Calculated properties

According to PBEsol, ScBN₂ in Cm (+1.6% biaxial strain in the (100) plane) has a calculated smallest direct gap of 0.561 eV.
According to PBEsol, ScYGaN₃ in Cm (on the lattice of ScInGaN3) has an average nearest-neighbor distance of 2.009 Å and an average of the 4 shortest interatomic distances from the Y site of 2.170 Å.